Relaxed structures from a DFT study of a Si vacancy near the interface of SiO2 on Si(001) (model 3)

They can include metastable forms and reference structures, such as a clean host or a free molecule. Learned potentials proposed many of the starting structures, and made any amorphous part.

A periodic cell (H6O69Si132, charge +1, net moment 1 μB), relaxed in r2SCAN:
207
Lattice="10.8886 0 0 0 10.8886 0 0.5359 0.1607 30.0152" pbc="T T T"
O 2.823 8.206 0.164
O 8.33 2.719 0.255
Si 4.416 4.127 0.64
Si 1.669 7.113 0.611
Si 3.942 9.331 0.626
Si 1.295 1.311 0.724
Si 7.26 1.578 0.782
Si 9.445 3.789 0.836
Si 7.471 7.411 0.777
Si 9.157 9.141 0.771
Si 2.833 5.428 1.87
Si 5.592 8.233 1.949
Si 2.843 0.055 1.97
Si 8.341 5.543 1.969
Si 0.104 8.226 1.975
Si 5.696 2.797 2.069
Si 8.315 10.889 2.141
Si 0.048 2.631 2.198
Si 4.239 1.409 3.326
Si 1.487 4.107 3.34
Si 4.246 6.785 3.276
Si 1.463 9.59 3.343
Si 7.006 4.194 3.413
Si 9.726 6.811 3.384
Si 6.851 9.586 3.421
Si 9.633 1.33 3.586
Si 2.863 8.18 4.628
Si 2.864 2.755 4.695
Si 5.592 5.489 4.746
Si 8.288 8.178 4.702
Si 5.545 0.072 4.765
Si 8.31 2.841 4.849
Si 0.162 5.463 4.764
Si 0.155 10.852 4.831
Si 4.165 9.555 6.042
Si 1.499 1.399 6.087
Si 6.931 1.417 6.115
Si 4.232 4.105 6.07
Si 1.535 6.832 6.068
Si 6.951 6.86 6.13
Si 9.637 9.484 6.129
Si 9.676 4.24 6.247
Si 2.884 5.467 7.431
Si 0.18 8.165 7.442
Si 5.523 8.209 7.411
Si 2.845 10.912 7.43
Si 8.287 10.896 7.444
Si 11.007 2.727 7.463
Si 5.59 2.774 7.453
Si 8.314 5.673 7.689
Si 9.651 1.348 8.823
Si 4.232 1.373 8.755
Si 1.528 4.066 8.755
Si 6.954 4.125 8.832
Si 4.228 6.815 8.816
Si 1.496 9.532 8.788
Si 6.925 9.502 8.766
Si 8.303 7.892 9.872
Si 5.56 10.898 10.145
Si 2.875 2.685 10.174
Si 8.276 2.706 10.176
Si 0.235 5.312 10.228
Si 5.558 5.419 10.183
Si 2.852 8.179 10.156
Si 11.002 10.834 10.152
Si 9.607 9.327 11.325
Si 1.503 1.309 11.493
Si 6.882 1.359 11.53
Si 4.228 4.046 11.535
Si 9.645 4.066 11.528
Si 1.512 6.773 11.503
Si 6.976 6.764 11.475
Si 4.199 9.565 11.509
Si 8.225 10.73 12.705
Si 11.075 2.676 12.841
Si 10.938 8.051 12.799
Si 5.604 8.193 12.777
Si 2.906 5.408 12.888
Si 8.309 5.43 12.913
Si 2.849 10.894 12.934
Si 5.562 2.732 12.977
Si 9.592 1.237 13.985
Si 1.421 9.399 14.095
Si 1.553 4.031 14.223
Si 4.3 6.861 14.177
Si 6.903 9.488 14.226
Si 6.963 4.121 14.328
Si 9.658 6.76 14.318
Si 4.196 1.377 14.368
Si 10.882 10.718 15.356
Si 8.378 2.606 15.465
Si 2.815 8.138 15.485
Si 11.088 5.358 15.587
Si 5.769 5.729 15.642
Si 8.259 8.161 15.632
Si 5.585 10.865 15.648
Si 3.048 2.943 15.753
O 1.054 0.858 16.065
Si 10.093 3.591 16.74
Si 7.265 1.122 16.902
Si 4.219 4.602 16.864
Si 1.787 6.535 16.878
Si 3.998 9.598 16.858
Si 9.4 9.73 16.892
Si 0.813 1.969 17.224
O 2.328 2.572 17.231
Si 6.909 7.112 17.252
O 3.011 5.581 17.408
O 8.344 10.88 17.415
H 3.084 10.549 17.551
O 5.015 3.987 18.139
H 9.628 3.954 18.09
O 6.761 1.991 18.184
O 1.079 7.197 18.181
O 10.001 8.976 18.215
Si 5.366 8.521 18.378
O 11.189 1.176 18.533
Si 6.317 3.386 18.878
O 7.555 4.443 18.895
O 9.565 6.417 18.923
Si 10.623 7.658 18.944
Si 7.99 6.005 19.13
O 5.97 9.812 19.216
O 4.76 7.497 19.514
Si 10.928 1.205 20.13
O 5.863 3.089 20.379
O 11.044 8.098 20.438
O 9.339 1.151 20.495
O 0.69 2.574 20.655
O 7.731 6.31 20.715
Si 5.655 10.381 20.714
O 0.711 10.741 20.732
O 4.671 0.77 20.76
O 3.274 2.948 21.007
Si 4.561 7.643 21.128
Si 4.731 2.32 21.235
O 7.05 10.859 21.346
O 1.596 4.939 21.406
Si 10.945 9.408 21.39
O 3.037 7.239 21.478
O 4.927 9.175 21.524
Si 8.605 0.225 21.621
Si 1.796 3.32 21.562
O 9.365 9.685 21.641
O 5.523 6.655 21.959
Si 7.02 6.093 22.168
Si 2.335 6.05 22.324
O 6.997 4.534 22.622
O 5.228 2.502 22.767
O 0.804 9.138 22.785
O 8.751 0.943 23.052
O 1.535 2.788 23.062
O 3.485 5.231 23.117
O 1.351 6.671 23.437
O 7.714 6.946 23.358
Si 6.22 3.485 23.597
H 1.984 3.198 23.809
Si 0.671 8.039 23.96
O 10.021 7.726 24.251
O 7.229 2.556 24.448
Si 8.107 1.199 24.504
O 5.358 4.352 24.661
Si 3.938 5.111 24.654
Si 8.583 7.205 24.701
O 7.197 10.799 24.929
O 2.771 4.197 25.324
O 4.064 6.567 25.331
O 1.353 8.591 25.3
O 9.338 1.43 25.528
O 8.723 5.807 25.526
O 7.955 8.354 25.666
O 5.44 8.835 25.736
Si 6.892 9.551 25.927
H 2.818 10.583 25.854
O 0.772 2.693 26.168
Si 4.548 7.659 26.427
Si 2.141 9.422 26.44
Si 10.169 2.237 26.646
Si 2.053 3.565 26.624
O 9.364 3.608 26.996
Si 8.977 5.187 27
O 3.249 8.389 27.066
O 3.131 2.614 27.363
O 5.301 4.158 27.435
O 6.949 10.178 27.432
O 5.411 6.839 27.541
O 1.65 4.784 27.599
O 1.096 9.949 27.567
O 10.194 6.026 27.704
O 5.403 1.453 27.755
O 10.365 1.2 27.885
O 7.617 5.366 27.853
Si 4.587 2.82 28.028
Si 6.032 5.453 28.108
Si 6.173 0.228 28.497
Si 0.592 5.528 28.561
Si 11.04 10.781 28.579
O 9.926 9.776 29.214
O 1.386 6.727 29.306
O 5.108 10.193 29.304
H 7.727 7.335 29.358
O 7.227 0.911 29.513
O 4.442 3.11 29.622
O 10.931 4.449 29.628
O 5.768 5.375 29.719
H 2.35 2.445 29.776
O 0.988 0.359 29.882

A periodic cell (H6O69Si132, charge +1, net moment 1 μB), relaxed in r2SCAN:
207
Lattice="10.8886 0 0 0 10.8886 0 0.5359 0.1607 30.0152" pbc="T T T"
O 2.824 8.215 0.165
O 8.331 2.732 0.257
Si 4.419 4.134 0.636
Si 1.669 7.122 0.608
Si 3.944 9.339 0.627
Si 1.298 1.317 0.721
Si 7.262 1.588 0.779
Si 9.446 3.802 0.836
Si 7.471 7.415 0.785
Si 9.163 9.141 0.769
Si 2.835 5.437 1.862
Si 2.845 0.062 1.974
Si 8.34 5.549 1.98
Si 0.114 8.234 1.988
Si 5.588 8.24 1.956
Si 5.696 2.802 2.069
Si 8.319 10.891 2.126
Si 0.054 2.648 2.189
Si 4.242 1.416 3.33
Si 1.499 4.117 3.334
Si 4.234 6.791 3.281
Si 6.997 4.199 3.416
Si 9.731 6.819 3.39
Si 1.479 9.601 3.362
Si 6.859 9.595 3.416
Si 9.642 1.327 3.558
Si 2.872 2.767 4.703
Si 5.578 5.503 4.746
Si 2.867 8.18 4.668
Si 8.295 8.197 4.704
Si 5.554 0.072 4.771
Si 8.313 2.815 4.819
Si 0.174 5.468 4.762
Si 0.162 10.882 4.826
Si 1.514 1.413 6.097
Si 6.916 1.433 6.117
Si 4.222 4.124 6.085
Si 1.521 6.839 6.098
Si 6.957 6.857 6.109
Si 9.653 9.519 6.115
Si 4.203 9.561 6.077
Si 9.691 4.179 6.184
Si 2.861 10.917 7.442
Si 8.327 0.046 7.456
Si 0.147 2.752 7.481
Si 5.587 2.788 7.473
Si 2.872 5.481 7.465
Si 5.582 8.188 7.477
Si 11.02 8.187 7.486
Si 8.318 5.589 7.575
Si 4.207 1.407 8.77
Si 9.675 1.385 8.843
Si 1.505 4.113 8.811
Si 6.965 4.127 8.838
Si 4.228 6.826 8.849
Si 1.512 9.553 8.796
Si 6.852 9.684 8.75
Si 9.67 6.998 9.004
Si 5.53 0.059 10.206
Si 2.849 2.718 10.195
Si 8.295 2.735 10.2
Si 5.59 5.447 10.193
Si 11.018 5.454 10.207
Si 2.838 8.182 10.182
Si 10.994 10.831 10.16
Si 9.55 9.258 11.2
Si 1.494 1.314 11.512
Si 4.245 4.057 11.542
Si 1.535 6.748 11.545
Si 4.179 9.566 11.54
Si 6.897 1.389 11.556
Si 9.678 4.075 11.564
Si 6.942 6.768 11.553
Si 8.213 10.68 12.658
Si 10.902 8.041 12.759
Si 5.582 8.192 12.81
Si 11.05 2.666 12.859
Si 2.92 5.408 12.91
Si 8.309 5.429 12.926
Si 5.559 2.745 12.992
Si 2.829 10.9 12.95
Si 9.588 1.188 13.966
Si 1.385 9.397 14.078
Si 1.555 4.017 14.231
Si 4.29 6.844 14.208
Si 6.899 9.487 14.228
Si 6.957 4.122 14.346
Si 9.651 6.768 14.321
Si 4.193 1.38 14.379
Si 8.37 2.574 15.441
Si 10.867 10.703 15.37
Si 2.78 8.13 15.475
Si 11.081 5.353 15.58
Si 8.256 8.166 15.639
Si 5.58 10.862 15.649
Si 5.772 5.728 15.669
Si 3.042 2.944 15.763
O 1.04 0.863 16.05
Si 10.077 3.578 16.717
Si 3.977 9.591 16.841
Si 7.256 1.115 16.904
Si 4.209 4.603 16.88
Si 1.77 6.531 16.883
Si 9.393 9.729 16.91
Si 0.803 1.967 17.218
O 2.32 2.563 17.238
Si 6.908 7.117 17.265
O 2.998 5.584 17.414
O 8.333 10.878 17.431
H 3.077 10.552 17.54
H 9.578 3.937 18.056
O 6.751 2.003 18.173
O 4.995 3.995 18.166
O 1.067 7.199 18.187
O 9.977 8.968 18.236
Si 5.346 8.52 18.37
O 11.177 1.171 18.525
Si 6.306 3.388 18.884
O 7.541 4.448 18.909
O 9.564 6.402 18.934
Si 10.612 7.651 18.956
Si 7.985 6.007 19.139
O 5.936 9.818 19.207
O 4.741 7.497 19.509
Si 10.923 1.2 20.123
O 5.865 3.07 20.386
O 11.036 8.091 20.45
O 9.336 1.149 20.493
O 0.692 2.566 20.649
O 7.73 6.318 20.724
Si 5.642 10.377 20.712
O 0.706 10.735 20.725
O 4.657 0.763 20.779
O 3.273 2.954 21.012
Si 4.548 7.638 21.122
Si 4.726 2.315 21.244
O 7.046 10.85 21.33
O 1.585 4.935 21.407
Si 10.941 9.407 21.393
O 3.024 7.237 21.476
O 4.924 9.166 21.524
Si 8.597 0.225 21.617
Si 1.79 3.316 21.56
O 9.363 9.688 21.65
O 5.508 6.643 21.948
Si 7.008 6.095 22.169
Si 2.324 6.048 22.323
O 6.991 4.535 22.624
O 5.223 2.501 22.776
O 0.804 9.142 22.788
O 8.732 0.95 23.046
O 1.527 2.784 23.06
O 3.476 5.232 23.116
O 1.343 6.67 23.439
O 7.685 6.952 23.366
Si 6.215 3.488 23.601
H 1.976 3.194 23.807
Si 0.66 8.038 23.958
O 10.006 7.727 24.23
Si 8.102 1.205 24.503
O 7.224 2.563 24.457
O 5.351 4.356 24.663
Si 3.932 5.117 24.652
Si 8.572 7.209 24.697
O 7.197 10.805 24.935
O 2.764 4.208 25.327
O 4.064 6.575 25.325
O 1.328 8.584 25.309
O 9.341 1.438 25.52
O 8.721 5.81 25.519
O 7.956 8.358 25.671
O 5.441 8.841 25.739
H 2.806 10.576 25.828
Si 6.893 9.556 25.93
O 0.77 2.701 26.175
Si 4.546 7.664 26.424
Si 2.133 9.422 26.431
Si 10.165 2.243 26.645
Si 2.051 3.574 26.627
O 9.36 3.613 26.996
Si 8.977 5.194 26.993
O 3.244 8.395 27.058
O 3.132 2.623 27.362
O 5.307 4.162 27.433
O 6.95 10.181 27.436
O 5.403 6.844 27.542
O 1.654 4.792 27.608
O 1.103 9.963 27.566
O 10.197 6.034 27.692
O 5.4 1.457 27.75
O 7.619 5.381 27.848
O 10.357 1.202 27.884
Si 4.589 2.826 28.024
Si 6.033 5.46 28.105
Si 6.173 0.236 28.495
Si 0.591 5.542 28.557
Si 11.04 10.787 28.577
O 9.934 9.772 29.212
O 1.38 6.745 29.304
O 5.11 10.204 29.308
H 7.727 7.336 29.366
O 7.227 0.927 29.507
O 4.445 3.117 29.618
O 10.923 4.47 29.627
O 5.774 5.38 29.717
H 2.363 2.442 29.77
O 0.983 0.37 29.883

A periodic cell (H6O69Si132, charge +2), relaxed in r2SCAN:
207
Lattice="10.8886 0 0 0 10.8886 0 0.5359 0.1607 30.0152" pbc="T T T"
O 2.818 8.202 0.164
O 8.326 2.717 0.255
Si 4.411 4.119 0.624
Si 1.662 7.109 0.597
Si 3.938 9.327 0.618
Si 1.289 1.298 0.711
Si 7.255 1.573 0.767
Si 9.444 3.787 0.826
Si 7.462 7.393 0.774
Si 9.152 9.12 0.754
Si 2.827 5.423 1.85
Si 5.581 8.224 1.946
Si 2.838 0.047 1.969
Si 8.334 5.531 1.972
Si 0.106 8.218 1.978
Si 5.686 2.785 2.059
Si 8.309 10.869 2.112
Si 0.05 2.631 2.18
Si 4.234 1.401 3.323
Si 1.495 4.1 3.321
Si 4.225 6.775 3.267
Si 6.989 4.179 3.405
Si 9.723 6.803 3.378
Si 1.473 9.585 3.353
Si 6.848 9.579 3.407
Si 9.639 1.297 3.536
Si 2.863 2.751 4.696
Si 0.169 5.45 4.746
Si 5.566 5.485 4.729
Si 2.867 8.167 4.659
Si 8.286 8.181 4.691
Si 5.541 0.055 4.767
Si 8.301 2.774 4.793
Si 0.155 10.862 4.819
Si 1.51 1.391 6.09
Si 6.907 1.409 6.114
Si 4.216 4.109 6.074
Si 9.697 4.123 6.138
Si 1.522 6.818 6.08
Si 6.942 6.843 6.086
Si 4.198 9.544 6.08
Si 9.637 9.505 6.104
Si 2.845 10.896 7.446
Si 0.147 2.73 7.475
Si 5.57 2.767 7.464
Si 2.872 5.471 7.457
Si 8.291 5.509 7.495
Si 5.594 8.185 7.477
Si 11.014 8.174 7.462
Si 8.316 10.915 7.459
Si 4.199 1.387 8.767
Si 9.658 1.377 8.837
Si 1.514 4.09 8.797
Si 6.957 4.1 8.824
Si 4.22 6.835 8.835
Si 1.484 9.534 8.803
Si 6.884 9.645 8.792
Si 9.708 6.823 8.856
Si 5.536 0.057 10.198
Si 2.856 2.713 10.188
Si 8.286 2.729 10.201
Si 11.029 5.426 10.201
Si 5.599 5.463 10.16
Si 2.83 8.182 10.182
Si 10.965 10.825 10.161
Si 9.509 9.35 11.353
Si 1.482 1.318 11.511
Si 4.244 4.077 11.546
Si 1.515 6.763 11.538
Si 4.163 9.585 11.53
Si 6.875 1.407 11.563
Si 9.677 4.065 11.558
Si 6.887 6.734 11.653
Si 8.18 10.757 12.741
Si 10.894 8.046 12.783
Si 5.585 8.261 12.825
Si 11.052 2.677 12.867
Si 2.91 5.429 12.901
Si 8.353 5.442 12.945
Si 5.551 2.767 12.998
Si 2.822 10.916 12.953
Si 9.594 1.233 14.015
Si 1.384 9.414 14.087
Si 1.556 4.034 14.234
Si 4.302 6.841 14.206
Si 6.891 9.52 14.283
Si 4.184 1.398 14.385
Si 6.941 4.145 14.361
Si 9.658 6.789 14.361
Si 10.872 10.72 15.392
Si 8.372 2.622 15.475
Si 2.797 8.147 15.467
Si 11.088 5.361 15.595
Si 5.779 5.754 15.681
Si 8.253 8.185 15.668
Si 5.557 10.89 15.681
Si 3.04 2.961 15.77
O 1.053 0.881 16.057
Si 10.09 3.598 16.755
Si 7.244 1.144 16.923
Si 4.21 4.619 16.887
Si 1.776 6.548 16.883
Si 3.964 9.604 16.863
Si 9.397 9.755 16.932
Si 0.813 1.973 17.238
O 2.326 2.583 17.245
Si 6.91 7.131 17.289
O 3.001 5.603 17.417
O 8.335 10.911 17.424
H 3.037 10.542 17.555
H 9.613 3.969 18.097
O 6.748 2.02 18.194
O 5.008 4.019 18.162
O 1.065 7.241 18.163
O 9.969 8.993 18.257
Si 5.341 8.531 18.389
O 11.183 1.165 18.531
Si 6.309 3.41 18.903
O 7.552 4.462 18.906
O 9.571 6.423 18.932
Si 10.618 7.674 18.965
Si 7.998 6.016 19.159
O 5.932 9.835 19.205
O 4.741 7.503 19.516
Si 10.929 1.205 20.136
O 5.858 3.102 20.398
O 9.341 1.152 20.496
O 11.056 8.104 20.453
O 0.695 2.581 20.634
O 7.74 6.321 20.736
Si 5.644 10.391 20.719
O 0.718 10.745 20.739
O 4.667 0.782 20.773
O 3.271 2.961 21.014
Si 4.55 7.647 21.136
Si 4.723 2.33 21.254
O 7.053 10.853 21.326
O 1.587 4.947 21.405
Si 10.952 9.416 21.407
O 3.027 7.245 21.483
O 4.923 9.179 21.523
Si 8.603 0.227 21.623
Si 1.787 3.328 21.56
O 9.371 9.69 21.648
O 5.517 6.655 21.952
Si 7.012 6.099 22.184
Si 2.327 6.052 22.329
O 6.991 4.539 22.634
O 5.224 2.506 22.783
O 0.808 9.144 22.801
O 8.734 0.949 23.051
O 1.513 2.788 23.054
O 3.481 5.232 23.115
O 1.347 6.671 23.445
O 7.695 6.959 23.371
Si 6.216 3.49 23.612
H 1.958 3.191 23.806
Si 0.666 8.038 23.971
O 10.014 7.724 24.247
Si 8.098 1.199 24.508
O 7.225 2.561 24.462
O 5.351 4.357 24.671
Si 3.928 5.111 24.654
Si 8.578 7.207 24.707
O 7.189 10.797 24.929
O 2.758 4.195 25.318
O 4.05 6.566 25.334
O 1.341 8.584 25.316
O 9.332 1.421 25.531
O 8.716 5.802 25.522
O 7.959 8.355 25.678
O 5.44 8.827 25.73
H 2.812 10.581 25.844
Si 6.888 9.547 25.924
O 0.764 2.688 26.168
Si 4.544 7.657 26.425
Si 2.141 9.422 26.44
Si 10.161 2.232 26.645
Si 2.043 3.562 26.617
O 9.359 3.603 27
Si 8.97 5.182 26.993
O 3.252 8.395 27.07
O 3.122 2.611 27.357
O 5.295 4.154 27.433
O 6.94 10.171 27.432
O 5.404 6.837 27.543
O 1.645 4.78 27.598
O 1.107 9.954 27.577
O 5.393 1.449 27.746
O 10.186 6.025 27.698
O 10.359 1.196 27.891
O 7.613 5.362 27.852
Si 4.578 2.816 28.016
Si 6.027 5.45 28.1
Si 6.164 0.227 28.485
Si 0.585 5.53 28.548
Si 11.032 10.774 28.576
O 9.922 9.755 29.202
O 1.375 6.732 29.297
O 5.102 10.197 29.306
H 7.715 7.312 29.357
O 7.219 0.914 29.502
O 4.431 3.103 29.615
O 10.927 4.459 29.628
H 2.353 2.412 29.75
O 5.767 5.368 29.715
O 0.959 0.344 29.901

A periodic cell (H6O69Si132, charge +2), relaxed in HSE06:
207
Lattice="10.8886 0 0 0 10.8886 0 0.5359 0.1607 30.0152" pbc="T T T"
O 2.825 8.208 0.198
O 8.322 2.736 0.289
Si 4.419 4.141 0.641
Si 1.671 7.115 0.625
Si 3.942 9.334 0.647
Si 1.293 1.306 0.732
Si 7.256 1.587 0.791
Si 7.473 7.415 0.814
Si 9.164 9.145 0.786
Si 9.441 3.8 0.857
Si 2.84 5.439 1.879
Si 2.832 0.05 1.99
Si 8.336 5.547 2.001
Si 0.11 8.227 1.998
Si 5.585 8.237 1.974
Si 5.686 2.8 2.075
Si 8.314 10.893 2.138
Si 0.052 2.64 2.2
Si 4.23 1.414 3.333
Si 1.496 4.113 3.34
Si 4.23 6.791 3.298
Si 6.986 4.197 3.424
Si 9.728 6.815 3.4
Si 1.468 9.594 3.373
Si 6.854 9.595 3.423
Si 9.636 1.327 3.57
Si 2.865 2.764 4.703
Si 2.853 8.175 4.674
Si 8.289 8.196 4.699
Si 5.544 0.073 4.767
Si 8.308 2.82 4.822
Si 0.17 5.462 4.765
Si 5.572 5.499 4.752
Si 0.154 10.879 4.831
Si 1.505 1.413 6.096
Si 6.901 1.44 6.108
Si 4.212 4.123 6.083
Si 1.508 6.834 6.104
Si 6.956 6.856 6.103
Si 9.643 9.512 6.11
Si 4.184 9.567 6.067
Si 9.685 4.182 6.191
Si 8.329 0.061 7.433
Si 5.559 8.176 7.449
Si 2.849 10.919 7.436
Si 0.14 2.749 7.478
Si 5.577 2.793 7.465
Si 2.861 5.474 7.459
Si 11.008 8.19 7.483
Si 8.314 5.598 7.574
Si 6.767 9.753 8.662
Si 4.195 1.412 8.755
Si 9.665 1.382 8.839
Si 1.496 4.109 8.806
Si 6.973 4.117 8.823
Si 4.206 6.835 8.837
Si 1.502 9.55 8.785
Si 9.67 6.999 9.018
Si 5.563 5.425 10.146
Si 10.973 10.81 10.142
Si 5.513 0.077 10.2
Si 2.832 2.707 10.174
Si 8.287 2.729 10.194
Si 11.021 5.453 10.2
Si 2.817 8.176 10.174
Si 9.548 9.217 11.212
Si 1.479 1.297 11.494
Si 4.234 4.031 11.538
Si 9.685 4.06 11.54
Si 1.537 6.737 11.545
Si 4.153 9.574 11.511
Si 6.901 1.38 11.55
Si 6.779 6.617 11.735
Si 8.215 10.666 12.643
Si 11.053 2.659 12.842
Si 10.916 8.033 12.763
Si 5.569 8.261 12.817
Si 2.926 5.395 12.895
Si 8.36 5.407 12.948
Si 2.823 10.904 12.937
Si 5.56 2.732 12.981
Si 9.601 1.172 13.94
Si 1.397 9.395 14.072
Si 1.555 4.007 14.213
Si 4.313 6.808 14.195
Si 6.915 9.501 14.242
Si 6.94 4.11 14.347
Si 9.662 6.781 14.334
Si 4.187 1.375 14.368
Si 8.383 2.566 15.403
Si 2.807 8.122 15.448
Si 10.871 10.698 15.36
Si 11.09 5.346 15.556
Si 8.242 8.155 15.643
Si 5.577 10.867 15.641
Si 3.034 2.937 15.749
Si 5.787 5.727 15.673
O 1.026 0.858 16.055
Si 10.079 3.577 16.685
Si 3.989 9.58 16.829
Si 7.257 1.125 16.88
Si 4.208 4.593 16.863
Si 1.776 6.522 16.857
Si 9.389 9.728 16.888
Si 0.797 1.967 17.217
O 2.313 2.561 17.216
Si 6.91 7.112 17.282
O 2.998 5.576 17.384
O 8.336 10.887 17.385
H 3.062 10.535 17.492
H 9.544 3.958 18.001
O 6.765 2.024 18.134
O 5.014 3.998 18.133
O 1.059 7.209 18.133
O 9.974 8.961 18.198
Si 5.344 8.522 18.381
O 11.163 1.203 18.529
Si 6.314 3.393 18.872
O 7.549 4.451 18.898
O 9.572 6.411 18.924
Si 10.62 7.659 18.933
Si 8.004 6 19.156
O 5.927 9.826 19.195
O 4.743 7.502 19.511
Si 10.927 1.222 20.135
O 5.859 3.066 20.359
O 11.061 8.118 20.408
O 9.345 1.171 20.513
O 0.702 2.585 20.646
O 7.751 6.302 20.732
Si 5.647 10.383 20.708
O 0.714 10.753 20.711
O 4.662 0.766 20.767
O 3.277 2.957 21.006
Si 4.561 7.643 21.13
Si 4.726 2.316 21.234
O 7.057 10.85 21.303
O 1.6 4.942 21.425
Si 10.95 9.421 21.37
O 3.043 7.235 21.481
O 4.932 9.174 21.516
Si 8.603 0.223 21.615
Si 1.801 3.325 21.567
O 9.371 9.689 21.608
O 5.538 6.664 21.944
Si 7.026 6.097 22.182
Si 2.334 6.059 22.338
O 6.982 4.541 22.632
O 5.232 2.502 22.756
O 0.798 9.148 22.766
O 8.728 0.91 23.058
O 1.539 2.776 23.057
O 3.482 5.249 23.136
O 1.348 6.695 23.436
O 7.719 6.945 23.371
Si 6.211 3.482 23.599
H 1.964 3.189 23.813
Si 0.666 8.063 23.953
O 10.02 7.751 24.25
O 7.225 2.553 24.437
Si 8.1 1.198 24.509
O 5.338 4.327 24.667
Si 3.933 5.109 24.669
Si 8.59 7.221 24.709
O 7.191 10.81 24.961
O 2.754 4.213 25.339
O 4.084 6.559 25.347
O 1.349 8.63 25.283
O 9.336 1.449 25.519
O 8.743 5.829 25.539
O 7.955 8.368 25.67
O 5.443 8.833 25.76
Si 6.889 9.556 25.945
H 2.824 10.602 25.875
O 0.77 2.697 26.187
Si 4.545 7.658 26.439
Si 2.139 9.434 26.438
Si 10.162 2.243 26.646
Si 2.046 3.574 26.637
O 9.365 3.617 27.003
Si 8.981 5.197 27.006
O 3.236 8.388 27.056
O 3.132 2.633 27.374
O 5.316 4.157 27.454
O 6.934 10.181 27.454
O 1.639 4.781 27.623
O 5.394 6.84 27.566
O 1.094 9.951 27.572
O 10.192 6.028 27.727
O 5.387 1.457 27.788
O 10.35 1.191 27.877
O 7.618 5.386 27.852
Si 4.584 2.832 28.04
Si 6.036 5.46 28.116
Si 6.168 0.235 28.515
Si 0.589 5.533 28.578
Si 11.036 10.784 28.575
O 9.938 9.774 29.235
O 1.388 6.724 29.331
O 5.116 10.205 29.344
H 7.732 7.325 29.398
O 7.221 0.925 29.528
O 4.427 3.136 29.632
O 10.925 4.473 29.662
O 5.783 5.378 29.731
H 2.391 2.434 29.807
O 0.979 0.379 29.878
